We ran MS-PBEl on tetragonal Sc2MoZn5 in #107 and found that its density of states within about 0.2 eV of the Fermi level is 0.693 states/eV per atom.

When orthorhombic BaZn2SiGe in #44 is calculated with MS2, the density of states within about 0.2 eV of the Fermi level is 0.248 states/eV per atom.

When orthorhombic Ti2PtAu in #65 is calculated with OFR2, the density of states within about 0.2 eV of the Fermi level is 1.069 states/eV per atom and the mean Fermi velocity is 3.830 10⁵ m/s.

We ran HISS on tetragonal VSb2 in #140 and found that its density of states within about 0.2 eV of the Fermi level is 0.368 states/eV per atom.

When trigonal Au2AgSn2 in #164 is calculated with AM05, the density of states within about 0.2 eV of the Fermi level is 0.339 states/eV per atom.

We ran LDA (VWN) on YAgGe in P63mc and found that its density of states within about 0.2 eV of the Fermi level is 0.154 states/eV per atom.

We ran HISS on rhombohedral Hg4Se3Te in #166 (remark: doubtful) and found that its density of states within about 0.2 eV of the Fermi level is 0.361 states/eV per atom.

When hexagonal FeGe (-3.6% uniaxial deformation along [1-100], cell otherwise fixed) is calculated with WC, the density of states within about 0.2 eV of the Fermi level is 0.758 states/eV per atom, the spin polarisation near the Fermi level is -52.13 % and the largest spin moment on one atom is 1.574 μB. As measured, unstrained FeGe (hexagonal, P6/mmm) has an ordered moment of 1.67 μB (for Fe, 4.2 K).

We ran vdW-DF-cx on tetragonal TiCu2Ge in #123 and found that its density of states within about 0.2 eV of the Fermi level is 0.614 states/eV per atom and its mean Fermi velocity is 3.480 10⁵ m/s.

When orthorhombic CoB in #62 ((001) biaxial strain, ε = +0.8%) is calculated with r²SCAN, the density of states within about 0.2 eV of the Fermi level is 0.214 states/eV per atom, the energy relative to the unstrained cell is 1.641 meV/atom and the mean in-plane stress, positive in tension is 4.082 GPa.

We ran GGA-PBEsol on rhombohedral B4AlP3As2 in #160 and found that its density of states within about 0.2 eV of the Fermi level is 0.074 states/eV per atom, its shear modulus (Hill average) is 89.83 GPa, its Young's modulus (Hill average) is 218.3 GPa, its elastic constant C11 is 249.9 GPa, its elastic constant C12 is 43.89 GPa and its elastic constant C13 is 63.59 GPa.

We ran BEEF-vdW on rhombohedral Li2Ga2S3Se in #160 and found that its density of states within about 0.2 eV of the Fermi level is 0.713 states/eV per atom.

When WRu3Cu2 in P4/mmm (on the lattice of WPt3Cu2) is calculated with r²SCAN, the density of states within about 0.2 eV of the Fermi level is 1.415 states/eV per atom, the Drude plasma energy (mean over directions) is 5.769 eV, the Drude plasma energy (in the basal plane) is 6.535 eV, the Drude plasma energy (along c) is 3.798 eV, the resistivity times mean free path, ρλ (mean over directions) is 5.711 10⁻¹⁶ Ω m² and the resistivity times mean free path, ρλ (in the basal plane) is 4.522 10⁻¹⁶ Ω m².

When CuAg2SnTe4 in I-42m is calculated with LDA, the density of states within about 0.2 eV of the Fermi level is 0.483 states/eV per atom.

We ran optB88-vdW on hexagonal Ti5Ta in #189 and found that its density of states within about 0.2 eV of the Fermi level is 1.494 states/eV per atom.

When rhombohedral InGa4N2As3 in #160 is calculated with HSE, the density of states within about 0.2 eV of the Fermi level is 0.054 states/eV per atom.

When cubic Ba2Sb in #225 is calculated with LDA, the density of states within about 0.2 eV of the Fermi level is 1.373 states/eV per atom, the mean Fermi velocity is 3.322 10⁵ m/s, the Drude plasma energy (mean over directions) is 3.302 eV and the resistivity times mean free path, ρλ (mean over directions) is 18.50 10⁻¹⁶ Ω m².

We ran HSE on Sr2PdCuAs2 in P-6m2 and found that its density of states within about 0.2 eV of the Fermi level is 0.172 states/eV per atom, its shear modulus (Hill average) is 36.60 GPa, its Young's modulus (Hill average) is 92.36 GPa, its elastic constant C11 is 138.5 GPa, its elastic constant C12 is 62.34 GPa and its elastic constant C13 is 27.69 GPa.

We ran GGA-PBEsol on B19 TiPt and found that its density of states within about 0.2 eV of the Fermi level is 0.991 states/eV per atom and its mean Fermi velocity is 3.354 10⁵ m/s.

When WP4 in C2/c is calculated with optB88-vdW, the density of states within about 0.2 eV of the Fermi level is 0.115 states/eV per atom.

We ran HSE12s on ZnLaPtAu in R3m (on the lattice of MgLaPtAu) and found that its density of states within about 0.2 eV of the Fermi level is 0.384 states/eV per atom and its mean Fermi velocity is 7.128 10⁵ m/s.

We ran HSE on tetragonal SrTiPd2Al in #119 (at the lattice parameters of SrScPd2Al) and found that its density of states within about 0.2 eV of the Fermi level is 0.939 states/eV per atom.

We ran r²SCAN on Lu3Zr in Pm-3m and found that its density of states within about 0.2 eV of the Fermi level is 1.460 states/eV per atom, its Drude plasma energy (mean over directions) is 2.980 eV and its resistivity times mean free path, ρλ (mean over directions) is 13.55 10⁻¹⁶ Ω m².

We ran WC on BaInAlGe2 in P3m1 and found that its density of states within about 0.2 eV of the Fermi level is 0.150 states/eV per atom.